Simulation summary

Formula; Case; Functional; Remark; Result
interstitial O near the interface of amorphous HfO2 on amorphous InGa3Zn2O8; 1.0 Å into the amorphous InGa3Zn2O8 from interface 2, bonded to 1 Hf + 1 In + 2 O at charge +2, bonded to 2 Hf + 1 In at charge -2; r2SCAN; "one site in one model; the glass itself may hold the carrier; the defect moves or rebonds away from this site; not converged with the cell's size; the same calculation in HSE06 missed its lab check"; (0/-2) charge transition level above the a-InGa₃Zn₂O₈ VBM 1.20 eV
near-interface N_O in an a-Al₂O₃/a-InGa₃Zn₂O₈ stack; 6.3 Å into the amorphous InGa3Zn2O8 from interface 1; r2SCAN; "one site in one model; a metastable level in HSE06; the glass itself may hold the carrier; includes a wider rearrangement of the stack; its depth differs with its charge; the same calculation in HSE06 missed its lab check"; (+2/+1) charge transition level above the a-InGa₃Zn₂O₈ VBM 1.21 eV